Simulation summary

Task: estimate the DFT (PBEsol) result for tetragonal Be2Cd3S3Te2 (I-4m2).
Answer: electron effective mass m* 0.13 mₑ

Task: estimate the DFT (PBEsol) result for HfSiO4 (Cmmm).
Answer: wavenumber of the lowest-lying optical phonon at the Brillouin zone centre (negative if imaginary) 141.8 cm⁻¹, average high-frequency dielectric constant 4.320 and n_∞ (orientational average) 2.078
In the lab, HfSiO4 (phase not stated) shows an electronic permittivity of 3.8.

Q: What does r2SCAN meta-GGA give for orthorhombic MgAg7 (Fmmm)?
A: The theoretical density is 9.317 g/cc, the average nearest-neighbour interatomic distance is 2.888 Å, the a-axis length is 5.776 Å, the b-axis lattice constant is 8.261 Å, the c-axis length is 11.65 Å and the average distance from the Mg site to its 12 nearest neighbors is 2.906 Å.

Q: What does r2SCAN meta-GGA give for tetragonal Bi3Mg4Rb (P4/mmm)?
A: The calculated minimum vertical band gap is 1.055 eV.

Q: What does r2SCAN meta-GGA give for tetragonal Ba4PTe2Br (I4/mmm)?
A: The compression modulus is 30 GPa.

Task: estimate the HSE06+D3(BJ) result for C24H18NPS (P-1) (at 1 GPa).
Answer: calculated band gap 3.59 eV

Q: What does DFT (PBEsol) give for tetragonal HgSn2SeTe2 (I4/mmm) (constrained to the Pb2HgSeTe2 lattice)?
A: The calculated band gap is 0.00 eV.

Q: What does optB88-vdW give for orthorhombic Cu2InRh (Pmm2) (constrained to the RhAgCu2 lattice)?
A: The mean density of states in a window of roughly ±0.2 eV centred on E_F is 0.482 states/eV per atom.